DFT results

Experimentally, CrF3 (R-3c) has a density of 3.8 g/cm³ (288 to 298 K) and a cohesive energy of 4.35 eV per atom (heats of formation). Within GGA-PBE, CrF3 (R-3c) is found to have a crystallographic density D_x of 3.60 g cm⁻³ and a cohesive energy of the solid of 4.55 eV/atom.